Crystal & Space group & System & Method & Remark & Result \\
\hline
Ni₃Si & Pm3̄m & L1_2 structure, uniaxial tension along [110], all other stress components relaxed & RPBE & the same calculation in r2SCAN missed its lab check; in r2SCAN an instability sets in before the peak & ideal tensile strength (first maximum of the true stress) 12.8 GPa \\
TiO2 & P42/mnm & rutile-type structure, in tension along [110], other stresses relaxed & HSE06 on r2SCAN geometries & the same calculation in r2SCAN missed its lab check; in r2SCAN an instability sets in before the peak & tensile σ_ideal (estimated at r2SCAN ε_peak) 29.7 GPa \\
Mo & Im3̄m & ordered alloy formed by replacing 1 out of every 16 Mo atoms with Se, charge-neutral Mo₁₅Se cell with Pm-3m symmetry, uniaxial tensile loading along [100], all other stress components relaxed to zero & r2SCAN & not checked against measurements; earlier instabilities weren't tested & ideal tensile strength (first maximum of the true stress) 25.0 GPa; nominal tensile strain at the stress maximum 13.3 %; relative change in ideal tensile strength (ITS) compared with the undoped material -20.7 % \\
Al₂Pt & Fm3̄m & fluorite lattice, [100] tensile loading under constant 8 GPa hydrostatic confinement, all other strains free to relax, stress and strain as increments from the hydrostatic preload & r2SCAN & not checked against measurements; in r2SCAN an instability sets in before the peak & ideal tensile strength (first maximum of the true stress) 47.0 GPa; nominal tensile strain at the stress maximum 57.5 % \\
Al₂Cu & I4/mcm & C16 structure, uniaxial tension along [110], all other stress components relaxed & r2SCAN & this method missed its lab check; the structure may change to another form before the highest stress; the functionals may not fail in the same way; in r2SCAN an instability sets in before the peak & ideal tensile strength (first maximum of the true stress) 14.8 GPa; σ_ideal/E 0.087 \\
Mo₅Si₃ & I4/mcm & W₅Si₃-type phase, stretched in the [001] direction under uniaxial stress conditions & RPBE & the same calculation in r2SCAN missed its lab check; in r2SCAN an instability sets in before the peak & ideal tensile strength (first maximum of the true stress) 27.4 GPa \\
Ge & Fd3̄m & ordered alloy formed by replacing 1 out of every 16 Ge atoms with Sn, charge-neutral Ge₁₅Sn cell with R3m symmetry, under [111] uniaxial tensile stress, remaining stresses zero & RPBE & not checked against measurements; earlier instabilities weren't tested & ideal tensile strength (first maximum of the true stress) 10.1 GPa; nominal tensile strain at the stress maximum 16.2 %; relative change in ideal tensile strength (ITS) compared with the undoped material -7.6 % \\
CdSe & P6₃mc & hexagonal wurtzite, tensile loading parallel to [0001], cell otherwise free to deform & r2SCAN & this method missed its lab check & ideal tensile strength (first maximum of the true stress) 8.61 GPa; σ_ideal/E 0.148 \\
CdS & P6₃mc & hexagonal wurtzite, tensile loading parallel to [0001], cell otherwise free to deform & RPBE & the same calculation in r2SCAN missed its lab check & ideal tensile strength (first maximum of the true stress) 6.62 GPa \\
Si & P6₃/mmc & hexagonal-diamond structure, in tension along [2-1-10], other stresses relaxed & HSE06 on r2SCAN geometries & the same calculation in r2SCAN missed its lab check & tensile σ_ideal (estimated at r2SCAN ε_peak) 23.3 GPa \\
Cu & Fm3̄m & ordered alloy formed by replacing 1 out of every 16 Cu atoms with Li, charge-neutral Cu₁₅Li supercell (Im-3m) under uniaxial tensile stress along [110] & PBEsol & not checked against measurements; earlier instabilities weren't tested & ideal tensile strength (first maximum of the true stress) 5.27 GPa; nominal tensile strain at the stress maximum 7.5 %; relative change in ideal tensile strength (ITS) compared with the undoped material -7.1 % \\
Ru & P63/mmc & ordered alloy with Ca on 1 of 16 Ru sites, neutral Ru15Ca cell of symmetry P-6m2, in tension along [0001], other stresses relaxed & RPBE & not checked against measurements; earlier instabilities weren't tested; the pure host has one before its peak & ideal tensile strength (first maximum of the true stress) 25.1 GPa; nominal tensile strain at the stress maximum 15 %; relative change in ideal tensile strength (ITS) compared with the undoped material -37.1 % \\
S₂Zr & P3̄m1 & 1T, uniaxial stress, tensile along [0001], other stress components fully relaxed & optB88-vdW & the same calculation in r2SCAN+rVV10 missed its lab check & ideal tensile strength (first maximum of the true stress) 1.69 GPa \\
InP & F-43m & ordered alloy with Ge on 1 of 8 In sites, neutral In7GeP8 cell of symmetry F-43m, in tension along [111], other stresses relaxed & PBEsol & not checked against measurements; earlier instabilities weren't tested & ideal tensile strength (first maximum of the true stress) 11.8 GPa; nominal tensile strain at the stress maximum 18.5 %; relative change in ideal tensile strength (ITS) compared with the undoped material -6.1 % \\
RhSi & P213 & B20 structure, in tension along [100], other stresses relaxed & PBEsol & the same calculation in r2SCAN missed its lab check & ideal tensile strength (first maximum of the true stress) 8.56 GPa \\
Co & P63/mmc & in tension along [10-11], other stresses relaxed & PBEsol & this method missed its lab check & ideal tensile strength (first maximum of the true stress) 17.7 GPa; σ_ideal/E 0.059 \\